DFT results

compound; space group; functional; ρ_calc [g/cm³]; average nearest-neighbor distance ⟨d_NN⟩ [Å]; lattice constant a [Å]; lattice parameter b [Å]; lattice parameter c [Å]; conventional unit-cell parameter β [°]
C12H10S2; P21/c, no. 14; HSE06+D3; 1.324; 1.198; 9.526; 5.705; 12.39; 125.6